Relaxed structures from a DFT study of the reaction Ga(CH3)2* → GaCH3* + CH3* (decomposition of an adsorbed fragment; the group's CH3 moves to a surface In atom that is bonded to its site, and its Ga atom bonds to a surface As atom that is two bonds from its site) at two bonded surface atoms (In-CH3 and As-Ga(CH3)2) on otherwise clean InAs(110)

They can include metastable forms and reference structures, such as a clean host or a free molecule. Learned potentials proposed many of the starting structures, and made any amorphous part.

A slab (As30C3GaH21In30), relaxed in r2SCAN+rVV10 with the first 24 atoms held:
85
Lattice="12.9031 0 0 0 12.1652 0 0 0 27.5" pbc="T T F"
H 0 1.01 6
H 4.301 1.01 6
H 8.602 1.01 6
H 0 7.093 6
H 4.301 7.093 6
H 8.602 7.093 6
H 2.151 3.679 6.18
H 6.452 3.679 6.18
H 10.753 3.679 6.18
H 2.151 9.761 6.18
H 6.452 9.761 6.18
H 10.753 9.761 6.18
In 0 0 7.429
In 4.301 0 7.429
In 8.602 0 7.429
As 2.151 4.562 7.429
As 6.452 4.562 7.429
As 10.753 4.562 7.429
In 0 6.083 7.429
In 4.301 6.083 7.429
In 8.602 6.083 7.429
As 2.151 10.645 7.429
As 6.452 10.645 7.429
As 10.753 10.645 7.429
In 2.15 2.94 9.518
In 6.451 2.95 9.537
In 10.753 2.952 9.538
In 2.161 9.033 9.541
In 6.445 9.028 9.532
In 10.747 9.033 9.535
As 4.301 1.423 9.608
As 8.603 1.428 9.604
As 12.901 1.422 9.608
As -0.001 7.518 9.602
As 4.301 7.499 9.615
As 8.6 7.509 9.606
As 6.454 4.439 11.721
As 10.748 4.439 11.73
As 2.154 4.473 11.67
In 8.598 5.979 11.728
In 12.889 5.982 11.718
As 2.152 10.496 11.748
As 6.458 10.508 11.722
As 10.744 10.51 11.728
In 0 12.029 11.71
In 4.305 12.032 11.711
In 8.599 12.053 11.716
In 4.323 5.985 11.758
As 4.32 1.427 13.848
As 8.56 1.447 13.848
As 12.901 1.436 13.837
In 2.171 2.936 13.804
In 10.729 2.938 13.936
As 4.316 7.439 13.929
As 0.012 7.527 13.871
As 8.588 7.517 13.88
In 6.408 9.033 13.947
In 6.422 3.031 13.977
In 2.216 9.02 13.986
In 10.744 9.04 13.958
In 12.749 5.548 15.54
In 8.595 11.638 15.537
In 12.895 11.631 15.541
In 8.559 5.536 15.573
In 4.309 11.634 15.571
As 2.205 4.492 15.971
In 4.518 5.991 16.153
As 6.464 4.221 16.312
As 10.69 4.208 16.287
As 6.458 10.339 16.269
As 2.145 10.363 16.282
As 10.746 10.35 16.268
H 4.557 1.911 17.217
H 12.479 1.903 17.179
Ga 2.066 2.551 17.382
H 3.244 7.728 17.842
C 0.345 1.808 17.947
C 4.193 7.199 17.928
C 3.784 1.822 17.984
H 4.999 7.926 18.026
H 0.456 0.766 18.259
H 3.682 0.785 18.314
H 4.138 2.41 18.836
H 12.886 2.373 18.812
H 4.176 6.554 18.808

A slab (As30C3GaH21In30), relaxed in r2SCAN+rVV10 with the first 24 atoms held:
85
Lattice="12.9031 0 0 0 12.1652 0 0 0 27.5" pbc="T T F"
H 0 1.01 6
H 4.301 1.01 6
H 8.602 1.01 6
H 0 7.093 6
H 4.301 7.093 6
H 8.602 7.093 6
H 2.151 3.679 6.18
H 6.452 3.679 6.18
H 10.753 3.679 6.18
H 2.151 9.761 6.18
H 6.452 9.761 6.18
H 10.753 9.761 6.18
In 0 0 7.429
In 4.301 0 7.429
In 8.602 0 7.429
As 2.151 4.562 7.429
As 6.452 4.562 7.429
As 10.753 4.562 7.429
In 0 6.083 7.429
In 4.301 6.083 7.429
In 8.602 6.083 7.429
As 2.151 10.645 7.429
As 6.452 10.645 7.429
As 10.753 10.645 7.429
In 2.153 2.926 9.505
In 10.749 2.924 9.501
In 6.452 2.954 9.536
In 2.161 9.032 9.534
In 6.442 9.044 9.545
In 10.749 9.032 9.533
As -0.001 1.402 9.632
As 4.312 1.419 9.608
As 8.591 1.415 9.61
As 0.001 7.524 9.592
As 4.306 7.502 9.622
As 8.593 7.516 9.614
As 2.155 4.476 11.626
As 10.752 4.476 11.625
As 6.449 4.442 11.721
In 0.004 5.99 11.708
In 8.586 5.981 11.739
As 2.182 10.506 11.737
As 10.718 10.502 11.737
In -0.001 11.989 11.737
In 4.317 12.055 11.732
In 8.581 12.053 11.736
In 4.315 5.988 11.77
As 6.448 10.48 11.774
As 8.597 1.489 13.85
In 2.126 3.033 13.812
In 10.778 2.984 13.78
As 0.023 7.541 13.804
As 0.009 1.426 13.9
As 4.271 1.48 13.856
In 2.212 9.002 13.946
In 10.752 9.005 13.95
In 6.418 3.011 13.958
As 4.283 7.36 13.998
As 8.603 7.436 13.955
In 6.398 8.952 13.993
In 0 11.534 15.544
In 8.593 11.648 15.5
In 4.306 11.652 15.526
In 8.499 5.457 15.696
Ga 0.027 6.19 15.808
As 1.912 4.547 15.942
As 11.012 4.566 15.897
In 4.403 5.868 16.245
As 2.186 10.334 16.259
As 10.712 10.332 16.253
As 6.453 10.366 16.251
As 6.405 4.108 16.357
In 0.029 2.961 16.868
C 12.862 7.187 17.51
H 0.761 7.926 17.548
H 11.907 7.709 17.6
H 3.167 7.613 17.947
C 4.14 7.126 17.992
H 4.923 7.885 18
H 11.852 0.766 18.123
H 0.735 0.685 18.255
C 12.765 1.337 18.292
H 0.07 6.504 18.356
H 4.208 6.518 18.894
H 12.713 1.799 19.28
